Computed values

r2SCAN on r2SCAN+rVV10 geometries run on non-crystalline Hf2Si2O5N2, reaction Si-O + H2O → Si-OH + H-O of one molecule with one Si-O bond, cleaving one typical 1.7 Å bond, attacked Si center with 3 O and 1 N ligands, leaving O linked to 2 Si and 1 Hf, angles to the bond at the leaving atom 121° and 127° (remark: not checked against measurements; a learned potential made the glass; other bonds change too; the search is unsure in glasses with a metal) finished: energy of the pre-reaction complex relative to the gas-phase molecule and the bare glass = 0.33 eV
rev-vdW-DF2 on r2SCAN+rVV10 geometries run on organosilicate glass (SiCOH) with CH2 as a quarter of its bridges (modelled as Si32C16O48H32), reaction Si-O + HF → Si-F + H-O of one molecule with one Si-O bond, at one 1.63 Å bond picked as typical, with the attacked Si bonded to 4 O, and the leaving O to 2 Si at an angle of 144° to the bond (remark: not checked against measurements; the glass is a bond-switching model) finished: energy of the pre-reaction complex relative to the gas-phase molecule and the bare glass = -0.47 eV
r2SCAN+rVV10 run on non-crystalline Si4O5N2, reaction Si-O + NH3 → Si-NH2 + H-O of one molecule with one Si-O bond, one typical bond, r = 1.62 Å, θ(Si–O–Si) = 124°, nearest neighbors of attacked Si: 3 O and 1 N, of leaving O: 2 Si (remark: not checked against measurements; a learned potential made the glass) finished: energy of the pre-reaction complex relative to the gas-phase molecule and the bare glass = -0.29 eV
r2SCAN on r2SCAN+rVV10 geometries run on amorphous SiC:H with a hydrogen content of 42 at.% (simulation cell Si40C44H60), reaction Si-H + NH3 → Si-NH2 + H2 of one molecule with one Si-H bond, one 1.5 Å bond chosen for a low-energy final state, first coordination shell 1 H + 3 C around the attacked Si and 1 Si around the leaving H (remark: not checked against measurements; the glass is a bond-switching model; other bonds change too) finished: energy of the pre-reaction complex relative to the gas-phase molecule and the bare glass = 0.85 eV
rev-vdW-DF2 on r2SCAN+rVV10 geometries run on BPSG dielectric containing three boron and two phosphorus atoms per 14 silicon atoms (represented by Si28B6P4O75), reaction Si-O + NH3 → Si-NH2 + H-O of one molecule with one Si-O bond, single typical site: bond length 1.61 Å, Si under attack with 4 O neighbors, departing O with 2 Si neighbors and a bond angle of 150° (remark: not checked against measurements; the glass is a bond-switching model; other bonds change too) finished: energy of the pre-reaction complex relative to the gas-phase molecule and the bare glass = -0.28 eV
PBE0-D3(BJ) on r2SCAN+rVV10 geometries run on amorphous SiOₓ with x = 1.5 (modelled as Si44O66), reaction Si-O + HF → Si-F + H-O of one molecule with one Si-O bond, at one 1.66 Å bond picked for a low transition state, with the attacked Si bonded to 3 O and 1 Si, and the leaving O to 2 Si at an angle of 121° to the bond (remark: not checked against measurements; the glass is a bond-switching model) finished: energy of the pre-reaction complex relative to the gas-phase molecule and the bare glass = -0.42 eV
rev-vdW-DF2 on r2SCAN+rVV10 geometries run on H-containing amorphous SiBCN (8 at.% H, simulated as Si28B24N54C8H10), reaction B-N + NH3 → B-NH2 + H-N of one molecule with one B-N bond, one scissile bond of 1.51 Å chosen for a low-energy product, 3 N around the attacked B, 1 B and 2 Si around the leaving N at 96° and 105° to the scissile bond (remark: not checked against measurements; the glass is a bond-switching model; this glass's gap and easiest reactions may be those of defects) finished: energy of the pre-reaction complex relative to the gas-phase molecule and the bare glass = -0.63 eV
r2SCAN on r2SCAN+rVV10 geometries run on organosilicate glass (SiCOH) with two methyl groups to three Si (modelled as Si27C18O45H54), reaction Si-CH3 + HF → Si-F + CH4 of one molecule with one Si-CH3 bond, at one 1.84 Å bond picked for a low product, with the attacked Si bonded to 3 O and 1 C, and the leaving C to 3 H and 1 Si at angles of 107°, 112° and 113° to the bond (remark: not checked against measurements; the glass is a bond-switching model) finished: energy of the pre-reaction complex relative to the gas-phase molecule and the bare glass = -0.16 eV